Computed values

rev-vdW-DF2 run on hydroxylated α-cristobalite SiO₂(101) (single silanols, 4.9 OH/nm²), band of the bend of CH bonded to two C and Ir (the 4th highest in wavenumber of 8 such; one mode per cell) at the reacting site after the step O-H* + Ir(EtCp)(cod) → O-Ir(cod)* + EtCpH (cod = 1,5-cyclooctadiene), 1.6 nm² cell (remark: not checked against measurements; the product may have lower forms) finished: surface-normal component of the infrared intensity per cell = 7.8 km/mol